Simulation summary

[r2SCAN+rVV10] M-phase (P21/c) HfO2 (-111) film with 6 layers of metal ions and vacuum on both sides, bare, doped with 1 Zr for Hf per 44 Å² cell, dopants in the outermost cation layer (remark: not checked against measurements; the k-mesh can miss a band edge): ionization potential (IP) at the face nearest the dopants = 6.80 eV, ionization potential on the side away from the dopants = 6.85 eV, E_vac − E_CBM at the surface near the dopants = 2.61 eV, depth of the conduction band minimum below the vacuum level of the far face = 2.66 eV, calculated band-gap energy (counting any surface states) = 4.2 eV
[HSE06 on r2SCAN+rVV10 geometries] isolated slab with 6 metal-atom layers built from bulk ferroelectric Pca21 HfO2 in the (010) orientation, polar axis c, at +3% biaxial strain, bare (remark: not checked against measurements; it may have no barrier to the lower form; only metastable; the k-mesh can miss a band edge): ionisation energy I (mean of top and bottom faces) = 8.16 eV, depth of the conduction band minimum below the vacuum level, averaged over both faces = 2.94 eV, calculated band-gap energy (counting any surface states) = 5.2 eV